Within PBEsol on HSE06 geometries, substitutional Ca on the Si site in 4H-silicon carbide (4H polytype, charge +1, spin 3/2, on the quasi-cubic site of Si, about Cs symmetry, nucleus: Si with 4 C at 1.86 to 1.89 Å, 1.86 Å from the atom with the most spin, mean of 6 alike) (remark: a state with opposed spins is lower; the ground state is unsure; the isotropic part lacks core polarization) is found to have a ²⁹Si isotropic hyperfine coupling constant of 5.96 MHz and a ²⁹Si anisotropic hyperfine parameter b (with A∥ = a + 2b) of 0.13 MHz.